| Crystal | Space group | Functional | Remark | Formation energy from the elements [eV/atom] |
|---|---|---|---|---|
| monoclinic PbCaBa₂Se₄ | No. 10 | MACE-MPA-0 (machine-learned potential) | - | -1.7 |
| triclinic Ga₄NiCoBa₂ | No. 2 | r2SCAN+rVV10 | doubtful: it includes the strain energy of another functional's geometry | -0.4 |
| rhombohedral MnIn₃Zn₂S₈ | No. 166 | BLYP | doubtful: it includes the strain energy of another functional's geometry | -0.6 |
| OsRu8As6 | R-3 | r2SCAN | - | -0.1 |
| monoclinic Ni₂CoPtGe₄ | No. 6 | PBEsol | - | -0.4 |
| tetragonal PtV₇ | No. 139 | HSE06 | doubtful: it includes the strain energy of another functional's geometry | -0.3 |
| TiPt4Au4 | Cm | PBEsol | - | -0.3 |
| monoclinic Zn₄MgCdTe₆ | No. 8 | r2SCAN | - | -0.6 |